Simulation summary

DFT (PBE) gives C14 HfFe2 (under uniaxial strain of +2.25% in the [0001] direction) (remark: doubtful) an electronic DOS in a window of about ±0.4 eV centered on the Fermi energy of 0.871 states/eV per atom.
DFT (PBEsol) gives HfZr2TiSi4 (space group Pm, no. 6) (remark: doubtful: the average over energy may be far from the value at the Fermi level itself, and can even change the other way) an electronic DOS in a window of about ±0.4 eV centered on the Fermi energy of 0.349 states/eV per atom.
DFT-LDA gives As4SeO (space group Pc, no. 7) (at a pressure of 1 GPa) an electronic DOS in a window of about ±0.4 eV centered on the Fermi energy of 0.311 states/eV per atom.
rev-vdW-DF2 predicts that MnOF (space group Pnma, no. 62) (-1% isotropic strain within the (100) plane) has an electronic DOS in a window of about ±0.4 eV centered on the Fermi energy of 0.214 states/eV per atom, a spin polarisation in the vicinity of the Fermi level of 98.37 %, a largest atomic spin magnetic moment of 3.698 Bohr magnetons, an E_strained − E_unstrained of 2.161 meV atom⁻¹ and a mean biaxial stress (tension positive) of -2.721 GPa.
DFT-LDA gives WMoTa2S8 (space group P3m1, no. 156) (-1.5% biaxial (0001) strain at constant perpendicular cell length) an electronic DOS in a window of about ±0.4 eV centered on the Fermi energy of 0.319 states/eV per atom.
rev-vdW-DF2 gives Pt7PdGeSi7 (space group Pm) an electronic DOS in a window of about ±0.4 eV centered on the Fermi energy of 0.275 states/eV per atom.
optB88-vdW predicts that Ca3LaSi8 (space group P-4m2, no. 115) has an electronic DOS in a window of about ±0.4 eV centered on the Fermi energy of 0.300 states/eV per atom.
DFT (PBEsol) gives AgLiSb2Br12 (space group R-3m, no. 166) (at a pressure of 5 GPa) (remark: doubtful) an electronic DOS in a window of about ±0.4 eV centered on the Fermi energy of 0.334 states/eV per atom.
DFT (PBEsol) predicts that HfTi3Si4 (space group P21/m, no. 11) has an electronic DOS in a window of about ±0.4 eV centered on the Fermi energy of 0.392 states/eV per atom.
Measurements on unstrained PdCo (phase not stated) find an ordered moment of 1.97 μB (for Co, neutron diffraction). r2SCAN meta-GGA gives PdCo (space group R-3m, no. 166) (-1.5% isotropic strain within the (0001) plane) (remark: not the ground state) an electronic DOS in a window of about ±0.4 eV centered on the Fermi energy of 1.222 states/eV per atom and a largest atomic spin magnetic moment of 2.068 Bohr magnetons.
r2SCAN+rVV10 gives NbMoS4 (space group P-3m1, no. 164) (-1.6% isotropic strain within the (0001) plane) (remark: doubtful: the average over energy may be far from the value at the Fermi level itself, and can even change the other way) an electronic DOS in a window of about ±0.4 eV centered on the Fermi energy of 0.334 states/eV per atom.
WC predicts that Co (space group Fm-3m) (remark: doubtful) has an electronic DOS in a window of about ±0.4 eV centered on the Fermi energy of 2.270 states/eV per atom.
revTPSS predicts that TaNbMo2Al12 (space group Pmmm, no. 47) (under uniaxial strain of -1.2% in the [100] direction) has an electronic DOS in a window of about ±0.4 eV centered on the Fermi energy of 0.373 states/eV per atom.
LAK gives MgAg (space group P3m1, no. 156) (remark: doubtful) an electronic DOS in a window of about ±0.4 eV centered on the Fermi energy of 0.290 states/eV per atom.
revPBE gives Fe2Sn (space group Cmmm) an electronic DOS in a window of about ±0.4 eV centered on the Fermi energy of 0.998 states/eV per atom and a largest atomic spin magnetic moment of 1.775 Bohr magnetons.
rVV10 gives orthorhombic palladium disulfide (space group Pbca, no. 61) an electronic DOS in a window of about ±0.4 eV centered on the Fermi energy of 0.168 states/eV per atom, a Hill-averaged shear modulus G_H of 23.25 GPa, an E_VRH of 60.03 GPa, a Poisson's ratio (Voigt–Reuss–Hill average) of 0.291, a longitudinal wave speed c_L in a polycrystal of 4.069 km s⁻¹ and a polycrystalline transverse sound velocity of 2.210 km s⁻¹.
r2SCAN+D3(BJ) gives InCuO (space group Cmme) an electronic DOS in a window of about ±0.4 eV centered on the Fermi energy of 0.157 states/eV per atom.
DFT (PBE) gives Hf3VO8 (space group Amm2) (on the lattice of Hf3SnO8) an electronic DOS in a window of about ±0.4 eV centered on the Fermi energy of 0.170 states/eV per atom, a spin polarisation in the vicinity of the Fermi level of 99.58 % and a largest atomic spin magnetic moment of 1.022 Bohr magnetons.
LDA (VWN) gives Ti2Mo2Ge3Si5 (space group Amm2, no. 38) an electronic DOS in a window of about ±0.4 eV centered on the Fermi energy of 0.463 states/eV per atom.
r2SCAN meta-GGA gives TaNbAl10 (space group P312, no. 149) (+2.25% isotropic strain within the (0001) plane) (remark: doubtful) an electronic DOS in a window of about ±0.4 eV centered on the Fermi energy of 0.421 states/eV per atom.
r2SCAN meta-GGA predicts that SrCa2Pd3O6 (space group Cmmm, no. 65) has an electronic DOS in a window of about ±0.4 eV centered on the Fermi energy of 0.308 states/eV per atom.
DFT (PBEsol) gives Si3C2Ge (space group P3m1, no. 156) an electronic DOS in a window of about ±0.4 eV centered on the Fermi energy of 0.169 states/eV per atom.
DFT (PBEsol) gives HfTaSi8C10 (space group Cm, no. 8) an electronic DOS in a window of about ±0.4 eV centered on the Fermi energy of 0.154 states/eV per atom.
WC predicts that RbOs2O6 (space group Fd-3m, no. 227) has an electronic DOS in a window of about ±0.4 eV centered on the Fermi energy of 0.590 states/eV per atom.